Calculated properties

DFT-PBEsol run on HfSiC2 (space group R3m), (11-20) surface, 9.8 Å film finished: ionization energy = 3.78 eV
DFT-r2SCAN run on wurtzite AlN (space group P63mc), (10-10) surface, 13.6 Å film finished: ionization energy = 5.85 eV; vs observed: AlN (P63mc): ionisation energy = 9.5 eV (air-exposed epitaxial film, unchanged after sputter and anneal, synchrotron ARUPS)
DFT-HSE06 run on Al5P2As3 (space group R3m), (11-20) surface, 8.0 Å film finished: ionization energy = 5.97 eV
DFT-PBE run on LaOBiS2, 2D sheet finished: ionization energy = 5.27 eV
DFT-r2SCAN run on Mg2Bi (space group Amm2), (010) surface, 3.5 Å film finished: ionization energy = 3.89 eV
DFT-HSE06 run on hafnon (HfSiO4), (110) surface plane, 9.3 Å thick finished: ionization energy = 9.08 eV
DFT-HSE06 run on In2GaPAs2 (space group P3m1), (11-20) surface plane, 6.3 Å thick finished: ionization energy = 5.49 eV
DFT (LDA) run on CuPt-ordered Ga2PAs (space group R3m), (11-20) surface, 4.0 Å film finished: ionization energy = 5.03 eV